In on Hf's site next to Nb on Hf's site in monoclinic HfO2 (P21/c) (charge -1, spin 1/2, about C1 symmetry, nucleus: Hf with 7 O at 2.05 to 2.25 Å, 3.4 Å from the atom with the most spin) was studied in r2SCAN on HSE06 geometries (remark: hardly checked against measurements for such a metal; the isotropic part lacks core polarization), where its isotropic ¹⁷⁷Hf hyperfine coupling a equals 4.06 MHz and its axial ¹⁷⁷Hf hyperfine coupling b (A∥ = a + 2b) equals 0.51 MHz.